Computed values

With HSE06+D3(BJ), we obtain for near-interface V_O, amorphous HfO2 on 1L WS2 (at a depth of 4.2 Å in amorphous HfO2 from interface 1, 3-fold coordinated by Hf) (remark: one site in one model; one charge is only metastable; a lower structure may be missing; this method missed its lab check) a transition level above valence band of monolayer WS2 (+2/+1) of 2.30 eV, a transition level below conduction band of monolayer WS2 (+2/+1) of -0.23 eV, a transition level above valence band of amorphous HfO2 (+2/+1) of 3.59 eV, a transition level below conduction band of amorphous HfO2 (+2/+1) of 1.97 eV, a transition level above valence band of monolayer WS2 (+2/0) of 2.29 eV and a transition level below conduction band of monolayer WS2 (+2/0) of -0.22 eV.